Relaxed structures from a DFT study of Se on O's site in Zn2SnO4 (P4122)

They can include metastable forms and reference structures, such as a clean host or a free molecule. Learned potentials proposed many of the starting structures, and made any amorphous part.

A periodic cell (O63SeSn16Zn32, charge +2), relaxed in r2SCAN with forces of up to 0.21 eV/Å left:
112
Lattice="6.133 6.133 -8.6148 6.133 -6.133 -8.6148 -6.133 6.133 -8.6148" pbc="T T T"
Zn 4.778 6.139 -23.681
O 6.086 4.569 -23.633
O 4.58 3.198 -21.614
O 4.601 6.074 -21.561
O 7.724 3.183 -21.456
Sn 3.113 4.704 -21.48
Zn 6.151 4.754 -21.538
Zn 4.515 7.702 -20.509
Sn 7.571 3.038 -19.393
O 2.918 4.561 -19.443
O 6.207 4.557 -19.426
O 6.199 1.542 -19.329
O 2.927 1.575 -19.317
O 9.065 1.551 -19.317
O 2.901 7.712 -19.32
Zn 4.565 4.481 -18.339
O 1.558 0.061 -17.303
Sn 3.061 1.424 -17.25
Sn 9.23 1.471 -17.253
O 1.576 2.913 -17.333
O 7.724 2.938 -17.33
O 1.566 6.191 -17.279
Sn 3.027 7.59 -17.255
O 1.555 9.067 -17.324
O 4.567 0.06 -17.179
O 7.7 0.137 -17.25
O 10.688 0.052 -17.183
Zn 6.116 1.416 -17.238
O 4.458 6.111 -17.164
Zn 0.024 7.512 -17.224
O 4.559 2.909 -17.137
Zn 1.53 4.548 -16.183
Zn 1.527 10.722 -16.181
Zn 7.691 4.513 -16.119
Zn 7.699 -0.886 -15.637
O 3.203 1.575 -15.172
O 9.329 1.575 -15.167
O 3.315 7.691 -15.169
O -0.066 1.562 -15.138
O 6.082 1.591 -15.115
Sn -1.436 3.063 -15.075
Sn 4.691 3.069 -15.071
O 6.019 4.638 -15.054
Zn 4.542 6.039 -15.105
O 0.011 7.708 -15.134
Sn -1.392 9.194 -15.069
O 3.162 -1.572 -15.016
Zn 4.657 0.08 -15.031
O 3.157 4.518 -14.981
O -0.051 4.554 -15.009
Zn -1.291 6.134 -15.032
O 9.412 -1.511 -14.918
O 5.976 -1.416 -14.914
Zn 1.551 1.509 -14.042
Zn 7.702 1.615 -13.975
Zn 1.597 7.673 -13.974
O -1.587 3.211 -13.009
O 4.549 3.204 -13
O -1.563 6.069 -12.952
O 4.55 6.071 -13.025
Sn 3.074 -1.478 -12.944
Zn 6.108 -1.342 -12.877
O 1.59 -0.083 -12.883
O 4.521 -0.052 -12.933
O 7.723 -0.063 -12.922
O 1.573 3.168 -12.894
Sn 3.062 4.666 -12.897
Zn -0.004 4.774 -12.933
Zn 6.127 4.776 -12.94
O 1.585 6.051 -12.855
O 7.741 -2.916 -12.85
O 7.686 3.24 -12.845
Zn 4.572 7.676 -11.865
Zn 4.562 1.565 -11.833
Zn -1.546 7.69 -11.839
O 2.953 -1.616 -10.875
Sn 1.357 2.991 -10.9
O -3.235 4.565 -10.863
Sn 7.566 -3.081 -10.782
O 6.206 -1.571 -10.848
Zn 1.471 -0.061 -10.83
Zn 7.502 0.005 -10.775
O 0.034 1.476 -10.774
Sn 7.533 3.081 -10.78
O 0.046 4.535 -10.849
O 2.861 4.481 -10.806
O 6.154 4.574 -10.838
O 6.182 -4.569 -10.735
O 6.18 1.563 -10.716
Zn 1.37 6.102 -10.739
O 2.887 1.578 -10.636
Zn 4.598 -1.622 -9.724
Zn -1.581 4.601 -9.72
Zn 4.561 4.559 -9.671
Zn -0.103 0.979 -8.86
O 1.596 -0.017 -8.687
Zn 6.13 -4.769 -8.619
O 4.654 -0.027 -8.568
Sn 3.168 1.282 -8.593
O -1.628 2.922 -8.575
O 4.581 -3.21 -8.531
O 4.538 2.893 -8.521
Se 1.32 3.077 -8.123
O 0.351 1.994 -6.905
O 3.337 1.488 -6.5
Sn -1.455 3.163 -6.538
O 3.205 -1.584 -6.375
Zn 1.767 1.578 -5.304
O -1.553 3.156 -4.471
Sn 3.064 -1.427 -4.311
O 1.555 -0.045 -4.285
Zn 1.355 -0.004 -2.161

A periodic cell (O63SeSn16Zn32, charge +4), relaxed in r2SCAN with forces of up to 0.21 eV/Å left:
112
Lattice="6.133 6.133 -8.6148 6.133 -6.133 -8.6148 -6.133 6.133 -8.6148" pbc="T T T"
Zn 4.776 6.096 -23.657
O 4.597 3.151 -21.61
Zn 6.162 4.716 -21.552
O 4.626 6.065 -21.512
O 7.701 3.176 -21.436
Sn 3.166 4.652 -21.424
Sn 7.559 3.049 -19.378
O 6.187 4.538 -19.402
O 2.909 4.568 -19.409
O 6.223 1.495 -19.316
O 9.038 1.493 -19.312
O 2.947 1.553 -19.295
O 2.928 7.704 -19.313
Zn 4.566 4.534 -18.282
Zn 6.074 1.433 -17.259
Sn 9.262 1.426 -17.275
O 7.71 2.816 -17.308
O 1.569 2.891 -17.319
O 1.585 6.181 -17.278
O 1.59 9.056 -17.32
O 10.669 0.008 -17.192
Zn 0.013 1.31 -17.234
Sn 3.046 1.433 -17.226
O 4.553 6.164 -17.191
Zn 0.055 7.499 -17.221
Sn 3.064 7.552 -17.234
O 4.561 0.07 -17.143
O 4.57 2.895 -17.147
Zn 1.59 4.544 -16.206
Zn 7.711 4.53 -16.152
Zn 1.542 10.69 -16.141
O 9.29 1.522 -15.197
O 3.213 1.56 -15.154
O -0.084 7.692 -15.166
O 3.22 7.686 -15.168
Zn 7.686 -0.633 -15.061
O -0.09 1.518 -15.148
O 6.109 1.505 -15.138
Sn -1.444 3.03 -15.094
Sn 4.73 3.036 -15.088
O -0.061 4.517 -15.134
O 3.247 4.53 -15.06
Zn -1.333 6.104 -15.082
Zn 4.793 6.124 -15.111
Sn -1.46 9.191 -15.082
O 3.184 -1.604 -14.967
Zn 4.643 0.005 -15.014
O 6.098 4.545 -15.048
O -0.06 10.663 -15.02
O 9.402 -1.535 -14.897
O 5.997 -1.537 -14.849
Zn 1.543 1.468 -14.074
Zn 1.548 7.736 -14.072
Zn 7.694 1.728 -13.956
Zn 0.051 4.725 -13.163
O 7.751 -0.096 -13.063
O 4.527 -2.97 -12.976
O -1.523 3.216 -13.004
O 1.549 3.223 -12.97
O 4.558 3.182 -13.025
Sn 3.128 4.707 -13.033
O -1.479 6.025 -12.962
O 1.568 6.03 -13.012
O 4.603 6.079 -13.031
Sn 3.054 -1.465 -12.892
O 4.538 -0.081 -12.925
Sn -3.033 4.718 -12.936
Zn 6.171 4.776 -12.943
O 7.751 -2.924 -12.816
Zn 6.078 -1.427 -12.802
O 1.57 -0.059 -12.826
O 7.725 3.259 -12.826
Zn 4.646 1.544 -11.875
Zn 4.605 7.656 -11.858
Zn -1.559 1.569 -11.832
Zn -1.56 7.654 -11.841
Zn 1.447 6.235 -11.067
Sn 1.569 2.984 -10.998
O 2.897 4.569 -10.952
O -3.239 4.56 -10.877
Sn 7.576 -3.113 -10.768
O 2.919 -1.614 -10.814
O 6.228 -1.582 -10.811
Zn 1.355 -0.053 -10.767
Sn 7.554 3.06 -10.767
O 6.173 4.547 -10.848
O 6.185 -4.596 -10.707
Zn 7.529 -0.027 -10.733
O 6.219 1.529 -10.72
O 0.123 1.643 -10.641
O 2.972 1.572 -10.638
O 0.173 4.597 -10.496
Zn 4.61 -1.636 -9.712
Zn 4.574 4.55 -9.723
Zn -1.896 4.604 -9.54
Se 0.739 4.355 -8.758
O 1.585 0.087 -8.679
O -4.546 6.153 -8.677
O 4.668 -0.031 -8.572
Zn -0.05 1.247 -8.63
Sn 3.199 1.281 -8.616
O 4.456 2.919 -8.552
O 4.564 -3.248 -8.544
O -1.577 2.919 -8.528
O 1.519 5.966 -8.482
O -0.008 1.616 -6.614
O 3.178 1.573 -6.589
O 3.222 -1.597 -6.395
Sn -1.457 3.045 -6.422
Zn 1.56 1.587 -5.38
O 1.603 -0.043 -4.276
Zn 1.361 -0.013 -2.173

A periodic cell (O63SeSn16Zn32, charge +1, atomic moments summing to 0.8 μB), relaxed in r2SCAN with forces of up to 0.28 eV/Å left:
112
Lattice="6.133 6.133 -8.6148 6.133 -6.133 -8.6148 -6.133 6.133 -8.6148" pbc="T T T"
Zn 4.767 6.13 -23.682
O 4.565 3.19 -21.62
O 4.586 6.069 -21.564
O 7.705 3.196 -21.46
Sn 3.098 4.691 -21.487
Zn 6.138 4.738 -21.549
Zn 4.535 7.691 -20.475
Sn 7.562 3.05 -19.397
O 2.92 4.552 -19.443
O 6.186 4.551 -19.441
O 6.197 1.546 -19.338
O 2.932 1.565 -19.306
O 9.057 1.563 -19.314
O 2.912 7.703 -19.296
Zn 4.572 4.53 -18.316
O 1.566 0.049 -17.286
O 7.69 0.154 -17.257
Sn 9.224 1.478 -17.253
O 1.584 2.911 -17.324
O 7.721 2.948 -17.333
O 1.568 6.183 -17.28
O 1.568 9.055 -17.314
O 4.575 0.051 -17.179
O 10.681 0.055 -17.186
Sn 3.068 1.419 -17.243
Zn 6.113 1.426 -17.245
O 4.528 6.157 -17.183
Zn 0.023 7.512 -17.223
Sn 3.046 7.568 -17.226
O 4.564 2.913 -17.144
Zn 1.557 4.551 -16.166
Zn 1.543 10.701 -16.156
Zn 7.696 4.537 -16.135
Zn 7.669 -0.932 -15.679
O 3.209 1.575 -15.172
O 9.329 1.575 -15.17
O 3.223 7.703 -15.162
O -0.067 1.553 -15.141
O 6.081 1.565 -15.12
Sn -1.432 3.059 -15.071
Sn 4.704 3.067 -15.076
Zn -1.34 6.125 -15.054
Zn 4.723 6.131 -15.059
O -0.041 7.698 -15.143
Sn -1.437 9.185 -15.074
O 3.182 -1.584 -14.994
Zn 4.674 0.042 -15.046
O -0.052 4.553 -15.025
O 3.215 4.561 -15.011
O 6.068 4.58 -15.03
O -0.068 10.685 -15.03
O 5.99 -1.477 -14.896
O 9.383 -1.513 -14.931
Zn 1.557 1.518 -14.042
Zn 7.698 1.605 -13.975
Zn 1.565 7.691 -14.006
O 4.541 -2.945 -13.009
O -1.588 3.195 -13.011
O 4.556 3.21 -13.011
Zn -0.002 4.791 -12.959
O -1.571 6.073 -12.976
O 4.572 6.08 -12.988
Sn 3.059 -1.449 -12.924
Zn 6.101 -1.352 -12.863
O 1.561 -0.073 -12.885
O 7.718 -0.065 -12.903
O 4.527 -0.047 -12.942
O 1.59 3.189 -12.924
Sn -3.064 4.699 -12.923
Sn 3.077 4.703 -12.945
Zn 6.134 4.764 -12.923
O 1.58 6.072 -12.885
O 7.734 -2.93 -12.84
O 7.701 3.222 -12.832
Zn 4.569 1.572 -11.84
Zn -1.556 7.68 -11.847
Zn 4.574 7.686 -11.845
O 2.926 -1.594 -10.858
Sn 1.397 3.022 -10.926
O -3.212 4.55 -10.854
O 2.905 4.534 -10.879
O 0.037 4.56 -10.912
Sn 7.569 -3.091 -10.777
O 6.207 -1.577 -10.83
Zn 1.391 -0.034 -10.805
Zn 7.51 -0.001 -10.766
Sn 7.554 3.07 -10.768
O 6.177 4.563 -10.823
Zn 1.373 6.108 -10.765
O 6.188 -4.578 -10.716
O 0.037 1.515 -10.734
O 2.907 1.556 -10.684
O 6.19 1.559 -10.714
Zn 4.582 -1.613 -9.727
Zn -1.549 4.578 -9.716
Zn 4.557 4.568 -9.697
O 1.572 0.005 -8.688
Zn -0.069 1.191 -8.687
Zn 6.135 -4.776 -8.617
O 4.635 -0.014 -8.576
Sn 3.144 1.299 -8.631
O 4.579 -3.207 -8.53
O -1.596 2.922 -8.53
O 4.551 2.895 -8.536
Se 1.425 3.175 -8.369
O 3.268 1.502 -6.528
O -0.057 1.565 -6.534
Sn -1.441 3.088 -6.46
O 3.211 -1.586 -6.379
Zn 1.597 1.556 -5.381
O 1.567 -0.059 -4.259
Zn 1.37 -0.013 -2.157

A periodic cell (O63SeSn16Zn32, charge +3, atomic moments summing to 0.8 μB), relaxed in r2SCAN with forces of up to 0.22 eV/Å left:
112
Lattice="6.133 6.133 -8.6148 6.133 -6.133 -8.6148 -6.133 6.133 -8.6148" pbc="T T T"
Zn 4.761 6.116 -23.691
O 4.554 3.167 -21.642
Zn 6.131 4.716 -21.561
O 4.585 6.061 -21.569
Sn 3.105 4.669 -21.502
O 7.68 3.181 -21.446
Zn 4.54 7.685 -20.49
O 2.899 4.589 -19.461
Sn 7.553 3.006 -19.389
O 6.157 4.49 -19.446
O 9.058 1.521 -19.296
O 2.953 1.574 -19.315
O 2.928 7.688 -19.304
Zn 4.557 4.539 -18.308
Sn 3.067 1.436 -17.251
O 1.588 2.911 -17.336
O 7.722 2.953 -17.324
O 1.559 6.175 -17.281
O 1.569 9.041 -17.312
O 10.682 0.052 -17.195
Zn 6.126 1.42 -17.228
Sn 9.236 1.491 -17.231
O 4.575 2.91 -17.152
O 4.55 6.168 -17.193
Zn 0.022 7.502 -17.232
Sn 3.038 7.538 -17.212
O 4.573 0.071 -17.143
O 7.714 0.151 -17.139
Zn 1.591 4.541 -16.203
Zn 1.527 10.698 -16.159
Zn 7.617 -0.65 -15.325
O -0.073 1.54 -15.162
O 3.212 1.582 -15.175
O 6.083 1.551 -15.106
O 9.346 1.604 -15.147
Sn -1.417 3.062 -15.089
Sn 4.72 3.07 -15.091
O -0.055 4.569 -15.13
Zn -1.398 6.121 -15.115
Zn 4.782 6.131 -15.092
O -0.103 7.68 -15.148
O 3.187 7.667 -15.14
Sn -1.467 9.195 -15.104
O 3.141 -1.602 -14.974
O 9.367 -1.541 -14.963
Zn 4.628 0.025 -15.023
O 3.233 4.571 -15.033
O 6.098 4.572 -15.025
O -0.078 10.674 -15.037
O 5.925 -1.509 -14.887
Zn 1.553 1.456 -14.108
Zn 7.707 1.706 -13.977
Zn 1.518 7.701 -14.009
O 7.709 -0.111 -13.154
Zn 0.063 4.813 -13.168
O 4.509 -2.952 -12.969
O 1.54 3.245 -13.032
O 4.551 3.213 -13.025
O -1.477 3.251 -12.987
Sn 3.12 4.744 -12.99
O -1.491 6.06 -12.962
O 4.609 6.096 -12.996
Sn 3.034 -1.451 -12.904
O 1.543 -0.057 -12.851
O 4.515 -0.064 -12.939
Sn -3.014 4.718 -12.908
Zn 6.175 4.771 -12.93
O 7.721 -2.932 -12.84
Zn 6.076 -1.385 -12.849
O 7.754 3.251 -12.816
O 1.559 6.049 -12.834
Zn 4.668 1.562 -11.9
Zn -1.529 7.689 -11.839
Sn 1.547 2.86 -11.102
O 2.892 4.479 -10.929
Sn 7.572 -3.093 -10.785
O 2.894 -1.608 -10.84
O 6.215 -1.567 -10.839
Zn 1.325 -0.12 -10.758
Sn 7.583 3.065 -10.758
O -3.164 4.543 -10.84
O 6.198 4.553 -10.834
O 6.196 -4.582 -10.717
Zn 7.528 -0.024 -10.739
O 0.084 1.542 -10.738
O 2.989 1.512 -10.718
O 6.237 1.537 -10.742
Zn 1.49 6.098 -10.727
O 0.096 7.578 -10.702
O 0.341 4.3 -10.06
Zn 4.584 -1.615 -9.74
Zn 4.581 4.579 -9.706
Zn -1.733 4.57 -9.518
O 1.552 0.099 -8.695
Zn -0.082 1.291 -8.66
Sn 3.16 1.316 -8.68
O -4.55 6.174 -8.683
Zn 6.138 -4.79 -8.634
O 4.626 -0.008 -8.598
O 4.506 2.902 -8.578
O 4.58 -3.202 -8.541
O -1.616 2.889 -8.491
Se 1.196 3.628 -8.542
Zn 1.579 -1.56 -7.534
O -0.049 1.602 -6.571
O 3.132 1.611 -6.637
O 3.236 -1.558 -6.371
Sn -1.493 3.054 -6.404
Zn 1.543 1.564 -5.375
O 1.612 -0.05 -4.25
Zn -1.551 1.555 -3.213
Zn 1.378 -0.006 -2.16

A periodic cell (O63SeSn16Zn32, charge +6), relaxed in r2SCAN with forces of up to 0.22 eV/Å left:
112
Lattice="6.133 6.133 -8.6148 6.133 -6.133 -8.6148 -6.133 6.133 -8.6148" pbc="T T T"
Zn 4.83 6.071 -23.688
O 4.574 3.15 -21.626
Zn 6.159 4.728 -21.568
O 4.591 6.058 -21.564
O 7.76 3.175 -21.483
Sn 3.14 4.643 -21.45
Zn 4.502 7.669 -20.466
O 6.188 4.509 -19.454
Sn 7.572 3.039 -19.427
O 2.898 4.569 -19.438
O 9.073 1.514 -19.334
O 2.943 1.573 -19.313
O 2.882 7.683 -19.312
Zn 4.565 4.519 -18.321
Sn 3.041 1.429 -17.251
Zn 6.055 1.48 -17.296
Sn 9.303 1.515 -17.302
O 7.708 2.834 -17.345
O 1.567 2.888 -17.322
O 1.555 6.151 -17.264
O 1.569 9.023 -17.28
O 10.642 0.036 -17.177
Zn 0.018 1.346 -17.222
O 4.565 2.899 -17.156
O 4.536 6.118 -17.19
Zn 0.038 7.469 -17.206
Sn 3.036 7.495 -17.239
O 7.688 -0.118 -17.053
O 4.572 0.077 -17.15
Zn 1.567 4.524 -16.195
Zn 1.546 10.678 -16.159
Zn 7.705 4.531 -16.137
O 3.193 1.57 -15.17
O 9.204 1.555 -15.202
O 3.194 7.632 -15.158
O -0.112 7.671 -15.161
Zn 4.599 0.047 -15.074
O -0.117 1.526 -15.139
O 6.087 1.494 -15.148
Sn 4.692 3.048 -15.092
O -0.083 4.525 -15.128
Zn -1.384 6.096 -15.081
Zn 4.78 6.075 -15.118
Sn -1.468 9.178 -15.092
Zn 7.977 -0.163 -15.027
Sn -1.459 3.039 -15.044
O 3.224 4.533 -15.038
O 6.098 4.516 -15.02
O -0.046 10.638 -15.024
O 9.371 -1.545 -14.93
Zn 1.529 1.466 -14.102
Zn 1.519 7.709 -14.077
Zn 7.541 1.887 -13.893
Zn 0.057 4.772 -13.191
O 4.667 -2.899 -13.064
O 7.684 -0.087 -13.098
O 4.618 -0.098 -13.03
O -1.532 3.222 -12.962
O 1.508 3.237 -12.995
O 4.526 3.172 -13.014
Sn 3.114 4.706 -13.006
O 1.569 6.034 -12.961
O 4.588 6.08 -13.017
O 7.684 -2.886 -12.852
Sn 3.088 -1.453 -12.926
O 1.602 -0.06 -12.854
Sn -3.025 4.748 -12.878
Zn 6.167 4.813 -12.917
O -1.467 6.032 -12.936
Zn 6.122 -1.394 -12.76
O 7.703 3.328 -12.757
Zn 4.653 1.534 -11.889
Zn -1.554 7.665 -11.841
Sn 1.483 2.906 -11.057
Zn 1.5 6.209 -11.011
O 2.952 -1.622 -10.859
O 2.773 4.53 -10.893
Sn 7.57 -3.103 -10.77
O 6.229 -1.569 -10.793
Zn 1.366 -0.096 -10.774
O -3.23 4.555 -10.819
O 6.153 4.564 -10.817
O 6.174 -4.573 -10.698
Zn 7.526 -0.025 -10.691
O 6.198 1.531 -10.712
O 0.077 1.574 -10.67
Sn 7.53 3.072 -10.711
O 0.129 7.58 -10.716
O 2.935 1.578 -10.648
O 0.26 4.347 -9.891
Zn 4.616 -1.621 -9.705
Zn 4.573 4.562 -9.699
Zn -1.874 4.555 -9.474
O 1.569 0.068 -8.696
Zn -0.082 1.2 -8.658
O -4.561 6.159 -8.66
O 4.651 -0.034 -8.57
Sn 3.186 1.258 -8.626
O 4.392 2.934 -8.553
O 4.586 -3.198 -8.506
O -1.612 2.843 -8.529
Se 1.155 4.325 -8.386
O 0.105 4.503 -7.045
O -0.011 1.594 -6.626
O 3.159 1.563 -6.595
Sn -1.497 2.953 -6.473
O -2.842 4.536 -6.402
O 3.2 -1.603 -6.347
Zn 1.553 1.575 -5.378
O 1.603 -0.019 -4.236
Zn -1.492 1.546 -3.276
Zn 1.344 -0.004 -2.148

A periodic cell (O63SeSn16Zn32, charge +5, atomic moments summing to 0.8 μB), relaxed in r2SCAN with forces of up to 0.20 eV/Å left:
112
Lattice="6.133 6.133 -8.6148 6.133 -6.133 -8.6148 -6.133 6.133 -8.6148" pbc="T T T"
Zn 4.807 6.072 -23.669
O 4.597 3.146 -21.603
Zn 6.179 4.73 -21.552
O 7.755 3.179 -21.461
O 4.626 6.063 -21.517
Sn 3.174 4.651 -21.416
Zn 4.555 7.691 -20.446
Sn 7.566 3.049 -19.41
O 6.201 4.539 -19.419
O 2.899 4.569 -19.411
O 6.228 1.503 -19.324
O 2.935 1.56 -19.307
O 2.911 7.696 -19.309
Zn 4.571 4.54 -18.299
Zn 6.053 1.493 -17.283
Sn 9.275 1.466 -17.284
O 7.71 2.827 -17.328
O 1.558 2.891 -17.313
O 1.583 6.175 -17.253
O 1.597 9.05 -17.308
O 10.634 0.007 -17.185
O 4.562 0.078 -17.171
Zn 0.005 1.308 -17.23
Sn 3.031 1.434 -17.242
O 4.555 6.163 -17.191
Zn 0.054 7.49 -17.209
Sn 3.062 7.539 -17.238
O 4.55 2.91 -17.15
Zn 1.578 4.535 -16.186
Zn 7.708 4.529 -16.143
Zn 1.556 10.684 -16.141
O 6.085 1.516 -15.151
O 9.231 1.496 -15.205
O 3.207 1.563 -15.169
O -0.079 7.674 -15.158
O 3.213 7.68 -15.168
Zn 7.872 -0.436 -15.067
Zn 4.642 0.031 -15.054
O -0.103 1.506 -15.147
Sn -1.451 3.016 -15.073
Sn 4.708 3.054 -15.084
O -0.072 4.505 -15.115
Zn -1.337 6.091 -15.081
Zn 4.781 6.105 -15.108
Sn -1.442 9.17 -15.074
O 3.255 -1.588 -14.98
O 3.237 4.544 -15.04
O 6.095 4.54 -15.04
O -0.034 10.644 -15.008
O 9.437 -1.55 -14.886
Zn 1.541 1.472 -14.09
Zn 1.539 7.708 -14.055
Zn 7.626 1.78 -13.934
O 7.723 -0.109 -13.098
Zn 0.042 4.738 -13.147
O 4.637 -2.913 -13.013
O 4.618 -0.099 -12.992
O -1.545 3.206 -12.994
O 1.539 3.22 -12.996
O 4.545 3.177 -13.019
Sn 3.119 4.71 -13.005
O -1.489 6.025 -12.961
O 1.566 6.029 -12.969
O 4.591 6.087 -13.022
Sn 3.086 -1.447 -12.899
Sn -3.045 4.729 -12.927
Zn 6.158 4.789 -12.933
O 7.715 -2.896 -12.833
Zn 6.135 -1.407 -12.782
O 1.606 -0.049 -12.832
O 7.704 3.278 -12.806
Zn 4.649 1.538 -11.887
Zn -1.56 7.649 -11.84
Sn 1.512 2.966 -11.035
Zn 1.418 6.19 -11.012
O 2.885 4.514 -10.917
O -3.256 4.557 -10.872
Sn 7.569 -3.113 -10.762
O 2.949 -1.62 -10.833
O 6.232 -1.576 -10.794
Zn 1.37 -0.059 -10.763
Sn 7.535 3.057 -10.752
O 6.163 4.55 -10.834
O 6.172 -4.587 -10.698
Zn 7.53 -0.034 -10.677
O 6.21 1.519 -10.717
O 2.9 7.616 -10.701
O 0.11 1.614 -10.626
O 2.945 1.588 -10.631
O 0.236 4.542 -10.456
Zn 4.618 -1.629 -9.696
Zn 4.564 4.541 -9.716
Zn -1.896 4.602 -9.574
O 1.593 0.073 -8.677
O -4.556 6.149 -8.669
O 4.67 -0.033 -8.565
Zn -0.035 1.223 -8.621
Sn 3.205 1.269 -8.614
O 4.572 -3.235 -8.527
O -1.566 2.93 -8.526
O 4.452 2.914 -8.542
Se 0.602 4.383 -8.531
O 1.417 5.944 -8.456
O 0.021 4.569 -6.665
O -0.016 1.605 -6.609
O 3.179 1.563 -6.584
O 3.213 -1.62 -6.381
Sn -1.471 3.007 -6.435
Zn 1.563 1.584 -5.381
O 1.591 -0.034 -4.264
Zn -1.519 1.533 -3.251
Zn 1.345 -0.012 -2.165

A periodic cell (O63SeSn16Zn32, charge +4), relaxed in r2SCAN with forces of up to 0.16 eV/Å left:
112
Lattice="6.133 6.133 -8.6148 6.133 -6.133 -8.6148 -6.133 6.133 -8.6148" pbc="T T T"
Zn 4.806 6.129 -23.761
O 6.107 4.576 -23.638
O 4.525 6.097 -21.707
O 4.603 3.221 -21.626
Zn 6.172 4.736 -21.573
O 7.723 3.223 -21.44
Zn 3.551 7.769 -21.419
O 2.916 4.524 -19.508
Sn 7.603 3.04 -19.377
O 6.258 4.59 -19.413
O 2.936 1.579 -19.305
O 6.179 1.589 -19.322
O 9.048 1.559 -19.28
Se 4.912 6.732 -19.257
O 3.322 7.682 -19.261
Zn 4.553 4.223 -18.48
O 4.687 6.332 -17.456
O 1.635 9.103 -17.356
O 7.68 0.064 -17.281
Zn 6.1 1.354 -17.253
O 1.592 2.947 -17.329
O 7.705 2.939 -17.303
O 1.672 6.237 -17.319
O 4.533 0.037 -17.173
O 10.686 0.081 -17.166
Sn 3.035 1.414 -17.221
Sn 9.177 1.441 -17.208
Zn 0.024 7.501 -17.242
O 4.538 2.893 -17.137
Sn 3.048 7.671 -17.075
Zn 1.595 4.582 -16.183
Zn 7.69 4.572 -16.147
O -0.06 1.598 -15.159
O 3.173 1.609 -15.152
O 5.989 1.577 -15.181
Sn -1.383 3.147 -15.165
O 0 7.723 -15.168
Zn 4.701 0.011 -15.085
O 9.33 1.628 -15.114
Sn 4.662 3.104 -15.081
O -0.004 4.618 -15.053
Zn -1.324 6.163 -15.071
O 3.27 7.681 -15.076
Sn -1.39 9.206 -15.093
O 3.208 -1.574 -14.973
O 6.098 -1.523 -14.975
O 3.236 4.639 -14.997
O 6.053 4.609 -15.018
Zn 4.77 6.187 -14.869
Zn 7.533 1.496 -14.14
Zn 1.525 1.556 -13.995
Zn 1.538 7.689 -13.933
O -1.538 3.257 -13.092
O 4.557 -2.893 -12.954
Sn 9.202 -1.493 -12.981
O 4.573 -0.03 -12.962
O 4.579 3.244 -13.001
Sn -3.023 4.733 -12.957
O -1.528 6.089 -12.984
O 7.705 -2.925 -12.851
Sn 3.073 -1.411 -12.91
Zn 6.146 -1.329 -12.893
Zn 0.009 4.727 -12.927
Sn 3.06 4.721 -12.913
Zn 6.092 4.815 -12.906
O 4.541 6.1 -12.886
O 1.553 -0.03 -12.775
O 7.811 0.013 -12.838
O 7.961 2.993 -12.787
O 1.588 3.185 -12.79
O 1.545 6.061 -12.831
Zn 4.627 1.591 -11.867
Zn -1.554 7.68 -11.85
O -3.193 4.539 -10.871
O 6.176 4.598 -10.863
Sn 7.556 -3.088 -10.778
O 2.974 -1.598 -10.838
O 6.215 -1.556 -10.837
Sn 7.537 3.155 -10.766
O 0.053 4.478 -10.796
O 2.962 4.589 -10.833
Zn 1.352 6.148 -10.76
O 6.194 -4.573 -10.716
Zn 1.638 -0.09 -10.709
Zn 7.521 -0.051 -10.739
O 2.902 1.579 -10.681
O 6.297 1.57 -10.726
Sn 1.543 3.144 -10.738
Zn 4.618 -1.569 -9.696
Zn -1.572 4.555 -9.67
Zn 4.593 4.617 -9.668
O 1.56 0.111 -8.687
O 1.567 2.909 -8.702
O -4.592 6.185 -8.692
Zn 6.127 -4.741 -8.634
O 4.546 -3.209 -8.57
O 4.609 0.064 -8.592
Sn 3.128 1.433 -8.593
O 4.587 2.929 -8.557
O -1.509 2.904 -8.447
Zn 0.165 1.488 -8.302
Zn -4.556 4.63 -7.526
Zn 1.56 4.614 -7.521
O 3.239 1.582 -6.541
O 3.216 -1.529 -6.415
O -0.052 1.571 -6.368
Sn -1.399 3.113 -6.371
O 3.217 4.524 -6.418
Zn 1.639 1.546 -5.321
O 1.564 -0.109 -4.256
Zn -1.573 1.599 -3.174
Zn 1.399 0.029 -2.16
